Simulation summary

Formula & Symmetry & Theory & Result \\
\hline
lithium dysprosium erbium sulfide (Li2DyErS4) & P2/m, no. 10 & DFT-r2SCAN & nearest neighbours (Er–S) 2.71 Å; nearest neighbours (Dy–S) 2.72 Å; nearest neighbours (Li–S) 2.72 Å \\
C9H12F9OP & R3c & r²SCAN+rVV10 & nearest neighbours (C–H) 1.09 Å; nearest neighbours (C–F) 1.35 Å; nearest neighbours (P–O) 1.49 Å \\
barium tin sulfide (Ba3SnS4) & Pm-3m, no. 221 & r²SCAN+rVV10 & nearest neighbours (Ba–S) 3.13 Å; nearest neighbours (Sn–S) 3.13 Å \\
intermetallic LaMg6In2 & P4/mmm, no. 123 & DFT-r2SCAN & nearest neighbours (In–In) 2.77 Å; nearest neighbours (Mg–In) 2.88 Å; nearest neighbours (Mg–Mg) 3.17 Å; nearest neighbours (La–In) 3.54 Å \\
Hf2Ti3C4 & C2/m & DFT-r2SCAN & nearest neighbours (Ti–C) 2.07 Å; nearest neighbours (Hf–C) 2.18 Å \\
potassium carbide (K2C2) & I4_1/acd, no. 142 & DFT-r2SCAN & nearest neighbours (C–C) 1.26 Å; nearest neighbours (K–C) 3.01 Å \\
LiThNSe & R-3m, no. 166 & DFT-r2SCAN & nearest neighbours (Th–N) 2.35 Å; nearest neighbours (Li–Se) 2.50 Å \\
Pu4C2Cl5 & Immm, no. 71 & DFT-r2SCAN & nearest neighbours (C–C) 1.41 Å; nearest neighbours (Pu–C) 2.29 Å; nearest neighbours (Pu–Cl) 2.86 Å \\
AgBi2IrO8 & Cmmm & DFT-r2SCAN & nearest neighbours (Ir–O) 1.92 Å; nearest neighbours (Ag–O) 2.03 Å; nearest neighbours (Bi–O) 2.19 Å \\
ordered W0.5Mo0.5Se1.5S0.5 & P3m1, no. 156 & r²SCAN+rVV10 & nearest neighbours (Mo–S) 2.43 Å; nearest neighbours (Mo–Se) 2.52 Å; nearest neighbours (W–Se) 2.52 Å \\
intermetallic Zr3Ni2Ga6 & Pmmn, no. 59 & DFT-r2SCAN & nearest neighbours (Ni–Ga) 2.42 Å; nearest neighbours (Ga–Ga) 2.57 Å; nearest neighbours (Zr–Ga) 2.72 Å \\
C16H12Cl3NO4 & P1, no. 1 & r²SCAN+rVV10 & nearest neighbours (C–H) 1.08 Å; nearest neighbours (C–O) 1.21 Å; nearest neighbours (O–N) 1.22 Å; nearest neighbours (C–C) 1.38 Å; nearest neighbours (C–Cl) 1.74 Å \\
intermetallic Ba2Zn3Ga5 & P-4m2, no. 115 & DFT-r2SCAN & nearest neighbours (Zn–Ga) 2.62 Å; nearest neighbours (Zn–Zn) 2.62 Å; nearest neighbours (Ga–Ga) 2.68 Å; nearest neighbours (Ba–Ga) 3.42 Å \\
calcium silver fluoride (CaAg2F12) & P-4m2, no. 115 & r²SCAN+rVV10 & nearest neighbours (Ag–F) 1.87 Å; nearest neighbours (Ca–F) 2.46 Å \\
intermetallic Mg5Al2 & C2/m, no. 12 & DFT-r2SCAN & nearest neighbours (Al–Al) 2.97 Å; nearest neighbours (Mg–Mg) 2.99 Å \\
La2Rh5GaB2 & P4/mbm & DFT-r2SCAN & nearest neighbours (Rh–B) 2.26 Å; nearest neighbours (La–B) 2.78 Å; nearest neighbours (Rh–Ga) 2.79 Å \\